Simulation summary

According to DFT-LDA, antipolar orthorhombic (Pbca) ZrO2 with Sr on 3.12% of the cation sites and compensating vacancies on 1.56% of the O sites (clamped to the polar phase's (001) plane at -2% biaxial strain, in its own lowest orientation, one quasi-random Zr31SrO63 cell) (remark: not checked against measurements) has a ΔE relative to the polar Pca2_1 film of -42.5 meV per formula unit.